Calculated properties

At the r2SCAN+rVV10//rev-vdW-DF2 level, MoO2I2 adsorbed on Mo(110) already carrying 3.6 C2H5 adsorbates per square nanometre (slab area 1.12 × 10⁻¹⁴ cm² per cell) (remark: the same calculation in rev-vdW-DF2 missed its lab check on clean surfaces; it may split as it lands) shows a change in adsorption energy from the clean surface (positive if weaker) of 1.32 eV.
At the rev-vdW-DF2 level, MoO2Br2 adsorbed on a silicon-terminated Mo3Si(110) slab precovered with 7.4 chlorine atoms per nm² (slab area 1.35 × 10⁻¹⁴ cm² per cell) (remark: this method missed its lab check on clean surfaces; the layer rearranges into a higher form than its reference, and a lower one may exist; it may split as it lands; it binds differently on the clean surface) shows a change in adsorption energy from the clean surface (positive if weaker) of 2.09 eV.
According to rev-vdW-DF2, Al(CH3CH(CH2)CH3)3 adsorbed on Al-terminated θ-CuAl2(001) precovered with 5.5 I per nm² (1.83 nm² cell) (remark: this method missed its lab check on clean surfaces; it may split as it lands; an adsorbed state may be short-lived; the search may have missed a lower arrangement of the layer; it binds differently on the clean surface) has a change in adsorption energy from the clean surface (positive if weaker) of 0.49 eV.
At the RPBE//rev-vdW-DF2 level, Me-amd adsorbed on Ru(10-15) precovered with 23.6 B per nm² (1.69 nm² cell, Me-amd: N,N'-dimethylacetamidinate) (remark: the same calculation in rev-vdW-DF2 missed its lab check on clean surfaces; the search may have missed a lower arrangement of the layer; the clean surface's cell may differ in width) shows a change in adsorption energy from the clean surface (positive if weaker) of -1.01 eV.
At the optB88-vdW//rev-vdW-DF2 level, H2 adsorbed on Al/Rh-terminated RhAl(110) precovered with 8.9 CH3 per nm² (1.01 nm² cell) (remark: the same calculation in rev-vdW-DF2 missed its lab check on clean surfaces; it may split as it lands; it binds differently on the clean surface) shows a change in adsorption energy from the clean surface (positive if weaker) of 0.33 eV.
At the optB88-vdW//rev-vdW-DF2 level, the MoF6 adsorbate on a tetragonal MoSi2(112) slab with Si termination and a pre-existing Cl adlayer of 6.5 atoms nm⁻² (slab area 1.24 × 10⁻¹⁴ cm² per cell) (remark: the same calculation in rev-vdW-DF2 missed its lab check on clean surfaces; the surface itself rearranges; the layer rearranges into a higher form than its reference, and a lower one may exist; a ligand has nearly left the adsorbed molecule; may include a further rebuilding of the surface) shows a change in adsorption energy from the clean surface (positive if weaker) of 1.51 eV.
At the rev-vdW-DF2 level, TaI5 adsorbed on an aluminum-terminated Al3Ta(110) slab precovered with 5.7 iodine atoms per nm² (slab area 1.4 × 10⁻¹⁴ cm² per cell) (remark: this method missed its lab check on clean surfaces; an adsorbed state may be short-lived; it binds differently on the clean surface) shows a change in adsorption energy from the clean surface (positive if weaker) of 2.00 eV.
At the optB88-vdW//rev-vdW-DF2 level, SiH3CH3 adsorbate on the Ni/Si-terminated NiSi(111) surface carrying 1.9 C2H5C5H4 per nm² (slab area 1.54 × 10⁻¹⁴ cm² per cell) (remark: the same calculation in rev-vdW-DF2 missed its lab check on clean surfaces; the clean surface's cell may differ in width; it binds differently on the clean surface) shows a change in adsorption energy from the clean surface (positive if weaker) of 0.11 eV.
At the RPBE//rev-vdW-DF2 level, SiH3CH3 adsorbed on Ni-terminated δ-Ni2Si(100) (axes b < a < c) precovered with 5.7 CO per nm² (1.05 nm² cell) (remark: the same calculation in rev-vdW-DF2 missed its lab check on clean surfaces; the layer rearranges into a higher form than its reference, and a lower one may exist; it may split as it lands) shows a change in adsorption energy from the clean surface (positive if weaker) of 0.58 eV.
According to optB88-vdW//rev-vdW-DF2, Al(CH3CH(CH2)CH3)3 adsorbed on Al/Sc-terminated Al3Sc(111) precovered with 2.0 acac per nm² (2.03 nm² cell, acac: acetylacetonate) (remark: the same calculation in rev-vdW-DF2 missed its lab check on clean surfaces; it binds differently on the clean surface) has a change in adsorption energy from the clean surface (positive if weaker) of 0.39 eV.
According to optB88-vdW//rev-vdW-DF2, SiH3CH3 adsorbed on Co/Si-terminated CoSi(100) precovered with 1.9 (EtCp) per nm² (1.56 nm² cell) (remark: the same calculation in rev-vdW-DF2 missed its lab check on clean surfaces; it may split as it lands; the clean surface's cell may differ in width) has a change in adsorption energy from the clean surface (positive if weaker) of -0.03 eV.
At the rev-vdW-DF2 level, SiH2Cl2 adsorbed on Si-terminated IrSi(011) (axes b < a < c) precovered with 2.5 CH2CHCH2 per nm² (slab area 1.57 × 10⁻¹⁴ cm² per cell) (remark: this method missed its lab check on clean surfaces; an adsorbed state may be short-lived) shows a change in adsorption energy from the clean surface (positive if weaker) of 0.07 eV.
At the rev-vdW-DF2 level, TiCl4 adsorbed on an aluminum-terminated Al3Ti(110) slab precovered with 17.1 hydrogen atoms per nm² (slab area 1.4 × 10⁻¹⁴ cm² per cell) (remark: this method missed its lab check on clean surfaces; an adsorbed state may be short-lived; the search may have missed a lower arrangement of the layer; it binds differently on the clean surface) shows a change in adsorption energy from the clean surface (positive if weaker) of 1.10 eV.
At the rev-vdW-DF2 level, SiHCl2 adsorbed on Si-terminated tetragonal WSi2(112) precovered with 6.4 Br per nm² (1.24 nm² cell) (remark: this method missed its lab check on clean surfaces; the surface itself rearranges; the layer rearranges into a higher form than its reference, and a lower one may exist; an adsorbed state may be short-lived; the layer has a lower arrangement that the search missed) shows a change in adsorption energy from the clean surface (positive if weaker) of 1.15 eV.
At the optB88-vdW//rev-vdW-DF2 level, CH3O adsorbed on a (111) iridium surface already carrying 1.9 ethylcyclopentadienyl ligands per square nanometer (slab area 1.61 × 10⁻¹⁴ cm² per cell) (remark: the same calculation in rev-vdW-DF2 missed its lab check on clean surfaces; the clean surface's cell may differ in width) shows a change in adsorption energy from the clean surface (positive if weaker) of -0.05 eV.
At the rev-vdW-DF2 level, SiH3N(CH3)2 adsorbed on a silicon-terminated NbSi2(10-12) slab precovered with 5.2 iodine atoms per nm² (slab area 1.53 × 10⁻¹⁴ cm² per cell) (remark: this method missed its lab check on clean surfaces; an adsorbed state may be short-lived; it may split as it lands; it binds differently on the clean surface) shows a change in adsorption energy from the clean surface (positive if weaker) of 0.96 eV.
According to rev-vdW-DF2, CH3(ads) on Rh(211) (1.7 CH3C5H4/nm² preadsorbed) (slab area 1.78 × 10⁻¹⁴ cm² per cell) (remark: this method missed its lab check on clean surfaces; the layer has a lower arrangement that the search missed; the clean surface's cell may differ in width) has a change in adsorption energy from the clean surface (positive if weaker) of -0.02 eV.
According to rev-vdW-DF2, SiH3SiHSiH3 adsorbed on Ru/Si-terminated CsCl-type RuSi(110) precovered with 3.1 PF3 per nm² (0.97 nm² cell) (remark: this method missed its lab check on clean surfaces; an adsorbate has partly split; an adsorbed state may be short-lived; a bond is so stretched that an adsorbate may be little more than its pieces) has a change in adsorption energy from the clean surface (positive if weaker) of 1.13 eV.
According to rev-vdW-DF2, PtCl2(CO)2 adsorbate on the Si-terminated (011) surface of PtSi (axis setting b < a < c) precovered with 5.7 I atoms per nm² (slab area 1.58 × 10⁻¹⁴ cm² per cell) (remark: this method missed its lab check on clean surfaces; the surface itself rearranges; it may split as it lands; a pose with a barely broken bond is lower; an adsorbed state may be short-lived; the clean surface was searched harder than the layer; it binds differently on the clean surface) has a change in adsorption energy from the clean surface (positive if weaker) of 1.23 eV.
At the optB88-vdW//rev-vdW-DF2 level, Co(EtCp)2 adsorbed on Si-terminated CoSi2(111) precovered with 2.7 N(CH3)2 per nm² (slab area 1.49 × 10⁻¹⁴ cm² per cell) (remark: the same calculation in rev-vdW-DF2 missed its lab check on clean surfaces; includes a transfer of charge that depends on the cell, and is probably overstated) shows a change in adsorption energy from the clean surface (positive if weaker) of 0.30 eV.
At the optB88-vdW//rev-vdW-DF2 level, Al(C2H5)3 on NiAl(110) (Al/Ni termination) precovered by 1,4-diisopropyl-1,4-diazabutadiene at 1.2 per nm² (1.64 nm² cell, iPr-dad: 1,4-diisopropyl-1,4-diazabutadiene) (remark: the same calculation in rev-vdW-DF2 missed its lab check on clean surfaces; the clean surface's cell may differ in width) shows a change in adsorption energy from the clean surface (positive if weaker) of -0.09 eV.
At the RPBE//rev-vdW-DF2 level, Ru(chd)(CO)3 adsorbed on Al-terminated RuAl(100) precovered with 22.3 Ru per nm² (1.61 nm² cell, chd: 1,3-cyclohexadiene) (remark: the same calculation in rev-vdW-DF2 missed its lab check on clean surfaces; the surface itself rearranges; may include the slab's own magnetism; the layer rearranges into a higher form than its reference, and a lower one may exist; an adsorbate's ring lies on the surface, and has nearly left its metal; it may split as it lands; the search may have missed a lower arrangement of the layer; it binds differently on the clean surface) shows a change in adsorption energy from the clean surface (positive if weaker) of -2.71 eV.
According to optB88-vdW//rev-vdW-DF2, SiH3SiHSiH3 adsorbed on Si-terminated MnP-type RhSi(011) (axes b < a < c) precovered with 4.4 CH2CHCH2 per nm² (1.58 nm² cell) (remark: the same calculation in rev-vdW-DF2 missed its lab check on clean surfaces; the layer rearranges into a higher form than its reference, and a lower one may exist; a pose with a barely broken bond is lower; an adsorbed state may be short-lived; an adsorbate has partly split) has a change in adsorption energy from the clean surface (positive if weaker) of 1.76 eV.
According to r2SCAN+rVV10//rev-vdW-DF2, SiH2Cl2 adsorbed on Si-terminated TaSi2(10-12) precovered with 15.7 F per nm² (1.53 nm² cell) (remark: the same calculation in rev-vdW-DF2 missed its lab check on clean surfaces; the surface itself rearranges; the layer rearranges into a lower form than its reference; it may split as it lands; an adsorbed state may be short-lived; the search may have missed a lower arrangement of the layer; may include a further rebuilding of the surface; it binds differently on the clean surface) has a change in adsorption energy from the clean surface (positive if weaker) of 0.53 eV.